{"formula": "In2B2PSb3", "sg": "P-4m2", "xc": "N12", "average DOS within approximately ±0.2 eV of the Fermi level [states/eV per atom]": 0.087, "modulus of rigidity (Hill average) [GPa]": 34.46, "aggregate Young's modulus Y (VRH) [GPa]": 88.99, "elastic stiffness c11 [GPa]": 114.4, "elastic stiffness c12 [GPa]": 46.39, "elastic stiffness c13 [GPa]": 49.76}